Boltzmann equation in r2SCAN+U, with Ga's mass set to 52 predicts that alpha-copper gallium oxide (temperature: 300, grain: 20, mass of: Ga, mass: 52.0) has an orientation-averaged phonon thermal conductivity at room temperature from the Boltzmann transport equation using r²SCAN+U and a modified mass for one element of 31.67 W m⁻¹ K⁻¹, a lattice thermal conductivity along the most conductive direction at room temperature from the Boltzmann transport equation (r2SCAN+U, atomic mass of one element changed) of 45.73 W m⁻¹ K⁻¹, a lattice thermal conductivity along the least conductive direction at room temperature (BTE, r2SCAN+U, atomic mass of one element modified) of 24.64 W m⁻¹ K⁻¹, a r²SCAN+U Boltzmann-transport phonon thermal conductivity anisotropy factor (maximum/minimum) at room temperature with one element's atomic mass altered of 1.86, an average κL without isotope scattering at room temperature (r2SCAN+U BTE, one element's mass changed) of 32.23 W m⁻¹ K⁻¹ and an average phonon linewidth-to-frequency ratio at room temperature from the r2SCAN+U Boltzmann transport equation with the mass of one element modified of 1.95 %.